First-principles data

a regular Si-Si bond with added F near the interface of SiO2 on relaxed Si0.25Ge0.75(001), 0.7 Å into the Si0.25Ge0.75 from interface 2
functional: hybrid DFT (HSE06)
remark: one site in one model; one charge is only metastable; the passivant doesn't stay bonded at the defect; the defect moves or rebonds away from this site; this method missed its lab check
0/-1 CTL relative to the Si₀.₂₅Ge₀.₇₅ VBM: -0.14 eV